Simulation summary

Task: estimate the LDA result for MgPdGa [I4mm, #107].
Answer: E_f -0.60 eV per atom

Q: What does LDA give for CaSr2As2 [P-3m1, #164]?
A: The E_f is -1.13 eV per atom.

Q: What does PBEsol give for ordered InP0.5As0.25Sb0.25 [I-4, #82]?
A: The E_f is -0.15 eV per atom.

Task: estimate the HSE06 result for BaPdLiGa [R3m, #160].
Answer: E_f -0.57 eV per atom

Task: estimate the MACE-MPA-0+D3(BJ) (machine-learned potential) result for ordered CuInSe0.5S0.5Te [C2, #5].
Answer: E_f -0.31 eV per atom

Q: What does HSE06 give for Ga5N2P2As [R3m, #160]?
A: The E_f is -0.21 eV per atom.

Q: What does PBEsol give for ordered In0.8Al0.2N [Imm2, #44]?
A: The E_f is -0.25 eV per atom.

Task: estimate the vdW-DF2 result for Hf2TiC3 [I4/mmm, #139].
Answer: E_f -0.95 eV per atom

Task: estimate the MACE-MPA-0 (machine-learned potential) result for Mg2Si3GeO10 [P-1].
Answer: E_f -2.69 eV per atom

Task: estimate the WC result for Pb3S2Se [Immm] (remark: doubtful: it includes the strain energy of another functional's geometry).
Answer: E_f -0.54 eV per atom

Q: What does HSE06 give for SrNi2B2N [I4/mmm, #139]?
A: The E_f is -0.51 eV per atom.

Q: What does AM05 give for NaCu3O2 [P-3m1, #164]?
A: The E_f is -0.47 eV per atom.

Q: What does PBEsol give for Ti3MoNi2 [P4/mmm, #123]?
A: The E_f is -0.31 eV per atom.

Task: estimate the LDA result for CaS2 [Immm, #71].
Answer: E_f -1.47 eV per atom

Q: What does PBEsol give for BaScCuS3 [Cmcm, #63]?
A: The E_f is -1.73 eV per atom.

Task: estimate the PET-MAD-S 1.6 (machine-learned potential) result for BeZn2S2Se [P3m1, #156].
Answer: E_f -0.98 eV per atom

Q: What does vdW-DF give for ordered Cs0.5Rb1.5Se [P-4m2, #115]?
A: The E_f is -1.33 eV per atom.

Task: estimate the SevenNet-l3i5 (machine-learned potential) result for CuHg2GaSe4 [I-4, #82].
Answer: E_f -0.35 eV per atom

Q: What does PBEsol give for ordered Ti3W0.5Mo0.5C2 [R3m, #160]?
A: The E_f is -0.58 eV per atom.

Task: estimate the HSE06 result for SrPtAs [P-6m2, #187] (remark: doubtful: it includes the strain energy of another functional's geometry).
Answer: E_f -1.15 eV per atom

Q: What does MS0 give for TiRu3 [P63/mmc, #194] (remark: doubtful: it includes the strain energy of another functional's geometry)?
A: The E_f is -0.22 eV per atom.

Q: What does vdW-DF-C09 give for LaYPtPd [F-43m, #216] (remark: doubtful: it includes the strain energy of another functional's geometry)?
A: The E_f is -0.93 eV per atom.

Q: What does HSE06 give for Ti3ZnAl2 [P4/mmm]?
A: The E_f is -0.35 eV per atom.

Q: What does rVV10 give for YAlCl6 [C2, #5]?
A: The E_f is -2.10 eV per atom.